DFT results

crystal & space group & system & theory & result \\
\hline
C2 Si1 Ti1 & P6$_{3}$mc, #186 & with the lattice vectors of HfSiC$_{2}$ & WC & m$_{e}$* 0.80 m_e \\
orthorhombic perovskite ScVO$_{3}$ & - & - & PBEsol+DMFT & maximum long-time d-shell magnetic moment in the paramagnetic phase 1.913 Bohr magnetons; largest instantaneous d-shell magnetic moment 2.136 Bohr magnetons \\
C2 O6 P2 Te2 & C2/c, #15 & at p = 6 GPa & LDA & electronic density of states near the Fermi level (within about 0.4 eV) 0.157 states/eV per atom \\
Ni2AsI & R3m & at 1 GPa & rev-vdW-DF2 & theoretical E$_{gap}$ 0.00 eV \\